Calculated properties

We ran MACE-MPA-0 (machine-learned potential) on neutral Ni_i in trigonal nickel monosulfide (space group P-3m1, no. 164) (36-atom supercell, Ni-rich conditions) and found that its defect formation energy is 0.57 eV.

We ran DFT (PBE) on a neutral Rh vacancy in RhPb2 (space group I4/mcm) (24-atom cell, Rh-rich) and found that its defect formation energy is 0.25 eV.

We ran DFT (r2SCAN) on neutral V_Ca (10-fold site) in anti-K2NiF4-type Ca4Sb2O (35-atom host supercell, chemical potentials taken from the elemental phases) and found that its defect formation energy is 4.35 eV.

When neutral O_i in trigonal SnHfSSe3 (space group P3m1, no. 156) (24-atom host supercell, chemical potentials taken from the elemental phases) is calculated with PBE+D3(BJ) (remark: doubtful), the defect formation energy is -1.59 eV.

We ran optB86b-vdW on a neutral Ti vacancy (next to 6 S) in Ti2S3Se (space group P3m1) (24-atom cell, from the pure elements) (remark: doubtful: it includes the strain energy of another functional's geometry) and found that its defect formation energy is 5.59 eV.

We ran PET-OMat-S (machine-learned potential) on neutral C_Si in rhombohedral C4Si (space group R-3m, no. 166) (70-atom supercell, C-rich conditions) and found that its defect formation energy is 1.76 eV.

We ran DFT (r2SCAN) on neutral V_Ga (6-fold site) in monoclinic AlGaO3 (space group Cm, no. 8) (30-atom host supercell, chemical potentials taken from the elemental phases) and found that its defect formation energy is 10.12 eV.

When a neutral Cd-on-Hg antisite in Cd2HgS2Se (space group P3m1) (24-atom cell, from the pure elements) is calculated with DFT (PBEsol) (remark: doubtful: it includes the strain energy of another functional's geometry), the defect formation energy is -0.86 eV.

We ran MACE-MPA-0 (machine-learned potential) on a neutral La vacancy (15-fold site) in La2GeSi (space group Amm2) (32-atom cell, from the pure elements) and found that its defect formation energy is 2.53 eV.

When neutral S_i in trigonal ordered MoS0.5Se1.5 (space group P3m1, no. 156) (24-atom host supercell, chemical potentials taken from the elemental phases) is calculated with PET-OMat-S+D3(BJ) (machine-learned potential), the defect formation energy is 2.48 eV.

When a neutral O vacancy (site 1 of 2) in Hg2SO4 (space group P2/c) (28-atom cell, from the pure elements) is calculated with DFT (LDA) (remark: doubtful: it includes the strain energy of another functional's geometry), the defect formation energy is 2.81 eV.

We ran MACE-MPA-0 (machine-learned potential) on neutral In_Ca in hexagonal In2CaAs2 (space group P63/mmc, no. 194) (30-atom host supercell, chemical potentials taken from the elemental phases) and found that its defect formation energy is 2.58 eV.

We ran DFT (PBE) on neutral V_Al (4-fold site) in rhombohedral Al2CS (space group R3m, no. 160) (biaxial ε∥ = -2%, (0001) plane in the ordered lattice's basis, cell size 28 atoms, μi at pure-element values) and found that its defect formation energy is 3.81 eV.

We ran rev-vdW-DF2 on neutral H_i in monoclinic H2MnO2 (space group C2/m, no. 12) (30-atom host supercell, chemical potentials taken from the elemental phases) and found that its defect formation energy is 2.21 eV.

When neutral V_S in rock salt magnesium sulphide (32-atom supercell, Mg-rich conditions) is calculated with WC (remark: doubtful: it includes the strain energy of another functional's geometry), the defect formation energy is 1.30 eV.

We ran DFT (PBEsol) on neutral V_Al in cubic Al2CoRu (space group Fm-3m, no. 225) (32-atom host supercell, chemical potentials taken from the elemental phases) and found that its defect formation energy is 4.42 eV.

We ran MACE-MPA-0 (machine-learned potential) on neutral V_Se (next to 2 Bi and 1 Sb) in a sheet of BiSbSe2Te (20-atom host supercell, chemical potentials taken from the elemental phases) and found that its defect formation energy is 1.36 eV.

When neutral V_Al (site 1 of 3) in monoclinic ordered Ga0.25Al0.75As (space group P2/m, no. 10) (32-atom host supercell, chemical potentials taken from the elemental phases) is calculated with DFT (PBE), the defect formation energy is 1.53 eV.

When neutral Si_Sn in monoclinic ordered Sn0.5Ge0.25Si0.25O2 (space group C2, no. 5) (24-atom host supercell, chemical potentials taken from the elemental phases) is calculated with DFT (PBEsol) (remark: doubtful), the defect formation energy is -4.29 eV.

We ran AM05 on neutral V_Ge (site 1 of 2) in trigonal Pt2Ge (space group P31m, no. 157) (27-atom supercell, Pt-rich conditions) (remark: doubtful: it includes the strain energy of another functional's geometry) and found that its defect formation energy is 1.91 eV.

When a neutral Hg-on-Te antisite in Hg2SeTe (space group P3m1) (36-atom cell, from the pure elements) is calculated with PET-OMAD-S (machine-learned potential), the defect formation energy is 1.04 eV.

We ran r²SCAN+SOC on a neutral Ti-on-W antisite in Ti3WC2 (space group Ima2) (24-atom cell, from the pure elements) (remark: doubtful: it includes the strain energy of another functional's geometry) and found that its defect formation energy is -1.05 eV.

When neutral V_N (site 4 of 4) in trigonal ordered Ga0.75Al0.25N (space group P3m1, no. 156) (32-atom host supercell, chemical potentials taken from the elemental phases) is calculated with DFT (PBE), the defect formation energy is 3.64 eV.

We ran MACE-MPA-0+D3(BJ) (machine-learned potential) on a neutral O vacancy (site 2 of 4) in Si3CO8 (space group C2) (24-atom cell, from the pure elements) and found that its defect formation energy is 5.21 eV.

When neutral V_N in hexagonal AlZr2N (space group P63/mmc, no. 194) (32-atom host supercell, chemical potentials taken from the elemental phases) is calculated with DFT (PBEsol), the defect formation energy is 4.87 eV.

We ran rev-vdW-DF2 on neutral V_Se (site 4 of 4) in orthorhombic W3NbSe8 (space group Pmm2, no. 25) (24-atom host supercell, chemical potentials taken from the elemental phases) and found that its defect formation energy is 2.82 eV.

We ran DFT (LDA) on neutral H_i in orthorhombic ordered Sn0.25Si0.75O2 (space group Cmmm, no. 65) (24-atom host supercell, chemical potentials taken from the elemental phases) (remark: doubtful: it includes the strain energy of another functional's geometry) and found that its defect formation energy is 2.26 eV.

When neutral V_Al (next to 2 Al and 1 Cu) in monoclinic Al3CuHf2 (space group Cm, no. 8) (36-atom host supercell, chemical potentials taken from the elemental phases) is calculated with DFT (PBEsol), the defect formation energy is 2.45 eV.

We ran DFT (r2SCAN) on neutral O_i in tetragonal ZnNaAs (space group P4/nmm, no. 129) (24-atom host supercell, chemical potentials taken from the elemental phases) and found that its defect formation energy is -1.55 eV.

We ran MACE-MPA-0 (machine-learned potential) on neutral Cd_i in monoclinic ZnCdMgO3 (space group Cm, no. 8) (36-atom host supercell, chemical potentials taken from the elemental phases) and found that its defect formation energy is 2.61 eV.

When neutral N_i in tetragonal hafnium dihydride (24-atom supercell, H-rich conditions) is calculated with DFT (PBE) (remark: doubtful: it includes the strain energy of another functional's geometry), the defect formation energy is 0.10 eV.

When neutral V_Ga (next to 4 P) in tetragonal ordered GaP0.4As0.6 (space group I-4m2, no. 119) (30-atom host supercell, chemical potentials taken from the elemental phases) is calculated with vdW-DF2 (remark: doubtful: it includes the strain energy of another functional's geometry), the defect formation energy is 3.36 eV.